Formula; Symmetry; Case; measured; Functional; Remark; Result
Hf₄CN₃(112̄0) slab; #164; 7.9 Å film; -; r2SCAN+D3(BJ)-ATM; -; surface formation energy 3.1 J/m^2
RuN2; Pnnm; (100) surface, 10.2 Å film; -; r²SCAN; -; DOS within ~0.2 eV of EF 0.465 states/eV per atom
CrAs₂ (chromium diarsenide); #36; (010) surface, 11.3 Å film; -; HSE06; -; calculated band gap 0.0 eV
InBiTe₂ (indium bismuth telluride); #160; (112̄0) surface, 6.6 Å film; -; HISS; -; calculated band gap 0.8 eV
Y-Rh compound Y₃Rh₂; #148; neutral N interstitial (Nᵢ), 30-atom cell; -; r²SCAN; -; largest displacement of a host atom 0.233 Å
InGaAl6P4As4; Imm2; -; -; MS-PBEl; -; "hole effective mass (harmonic mean over directions) 0.262 mₑ; energy of mixing ΔE_mix (reference states: InAl₃P₂As₂ and GaAl₃P₂As₂, both in space group Amm2) 2.430 meV atom⁻¹"
Li2CaAg2As2; R-3m; -; -; HISS; doubtful; calculated band gap 0.3 eV
MgZn₂O₃ (magnesium zinc oxide); #20; (110) surface, 8.6 Å film; -; HISS; -; ionization energy 7.6 eV
Ca₂Ir₄InGe₃ (calcium iridium indium germanide); #21; -; -; r2SCAN+SOC; -; DOS within ~0.4 eV of EF 0.406 states/eV per atom
W-Pt compound WPt₃; #59; (001) surface, 9.7 Å film; -; HSE06; -; workfunction 5.3 eV
L12 NbCo3; Pm-3m; -; -; PET-OMat-S (machine-learned potential); -; mean atomic volume 12 A^3/atom
V₂TaNb₂C₅ (vanadium tantalum niobium carbide); #12; -; -; r²SCAN; -; E_form -0.6 eV per atom
Rb5Hg19; I4/m; Al substituting for Hg (4-fold site), 1 in 19; -; r²SCAN; -; "a-axis lattice constant 11.65 Å; lattice parameter c 11.00 Å; mean distance between the dopant and its 4 nearest neighbours 2.700 Å; ΔV/V (per-atom volumes) -1.913 %"
orthorhombic antimony triselenide; -; 2D sheet, 2 layers; Sb2Se3 (Pnma): electron affinity 4.15 eV; rev-vdW-DF2; -; electron affinity 4.5 eV
SnGe₂Si₁₃; #8; neutral vacancy on the Si sublattice (VSi) (site 6 of 9), 32-atom cell, from the pure elements; -; r²SCAN; doubtful: it includes the strain energy of another functional's geometry; formation enthalpy 2.1 eV
Zr₄HfC₄N; #139; -; -; PBEsol; -; lowest q = 0 optical phonon frequency ν_opt (minus sign if imaginary) 107.4 cm-1
LaScRhSi₂ (lanthanum scandium rhodium silicide); #119; (100) surface, 6.2 Å film; -; PBEsol; -; DOS within ~0.2 eV of EF 0.657 states/eV per atom
BaAl₂S₄ (barium thioaluminate); #97; (100) surface, 7.7 Å film; bulk BaAl2S4 (cubic, Pa-3): band gap 4.1 eV; HSEsol+SOC; -; calculated minimum vertical band gap 4.458 eV
Mo2ReS5Te; Cm; -; -; rVV10; -; mean atomic volume 20 A^3/atom
LaAuN (lanthanum gold nitride); #129; (100) surface, 7.3 Å film; -; r²SCAN; -; "mean nearest-neighbour (NN) spacing 2.303 Å; extent of the slab's atomic coordinates along the surface normal 5.292 Å; minimum interatomic distance 2.199 Å"
Mn-Ir-Pt compound MnIrPt₂; #123; neutral antisite Mn on the Pt sublattice (MnPt), 32-atom cell; -; PBEsol; -; "DOS within ~0.4 eV of EF 0.861 states/eV per atom; near-EF spin polarization 5.57 %; cell spin magnetic moment 2.551 Bohr magnetons; maximum local spin moment 3.461 Bohr magnetons"
In₃Ga₂N₅ (indium gallium nitride); #8; neutral vacancy on the In sublattice (VIn) (site 3 of 3), 30-atom cell; -; GAM; -; "cell spin magnetic moment 2.99 Bohr magnetons; maximum local spin moment 0.531 Bohr magnetons"
TiPt2S5Se; P3m1; -; -; mBEEF; -; "calculated widest gap in the density of states around EF 0.287 eV; calculated highest occupied to lowest unoccupied eigenvalue gap 0.287 eV"
Al₂InNAs₂(112̄0) slab; #156; 3.9 Å film; -; LDA; -; electron affinity 3.9 eV
L12 Pd₃Fe; -; -; ordered moment 2.72 μB (Cu3Au type, for Fe, ordered state); optB86b-vdW; -; "DOS within ~0.4 eV of EF 1.093 states/eV per atom; near-EF spin polarization -51.97 %; maximum local spin moment 3.240 Bohr magnetons"
Ag-Cu compound Ag₇Cu; #123; -; -; PBEsol; -; mean atomic volume 16 A^3/atom
V-Cu-Al compound VCu₅Al₂; #47; -; -; LDA; -; "DOS within ~0.4 eV of EF 0.433 states/eV per atom; maximum local spin moment 1.218 Bohr magnetons"
Pd-Zn-In compound Pd₂ZnIn; #225; (110) surface, 6.7 Å film; -; r²SCAN; -; DOS within ~0.2 eV of EF 0.394 states/eV per atom
NbHf₂SiC₄; #26; neutral vacancy on the Si sublattice (VSi), 32-atom cell, from the pure elements; -; mBEEF; doubtful: it includes the strain energy of another functional's geometry; formation enthalpy 3.2 eV
SrPd₂As₄ (strontium palladium arsenide); #139; -; -; PBEsol+DMFT; -; "maximum long-time d-shell magnetic moment in the paramagnetic phase 0.024 Bohr magnetons; maximum short-time (τ = 0) d-shell moment 0.711 Bohr magnetons; quasiparticle mass enhancement factor m*/mb 1.022"
Cs₂PuO₂Cl₄ (cesium plutonyl chloride); #12; (001) surface, 17.7 Å film; -; HSE06; -; calculated band gap 2.9 eV
MgLaY; -; (100) film, about 8 Å thick, with Zn for the outermost Mg; -; HSE06; -; calculated band gap 0.0 eV